Crystal  Space group  Case  Functional  Surface energy referenced to the bulk and molecular H$_2$ [J/m2]
SiGe  P6$_3$mc  (10$\bar{1}$0)-oriented surface, 6.8 Å thick hydrogen-passivated film  DFT-PBEsol  0.238
wurtzite silicon carbide  -  (10$\bar{1}$0)-oriented surface, 10.6 Å thick hydrogen-passivated film  MACE-MPA-0+D3(BJ) (machine-learned potential)  -0.077
diamond cubic silicon  Fd$\bar{3}$m  (001)-oriented surface, 12.2 Å thick hydrogen-passivated film  DFT-PBEsol  0.495
4H-germanium  -  (0001)-oriented surface, 19.7 Å thick hydrogen-passivated film  PET-OMAD-S (machine-learned potential)  0.273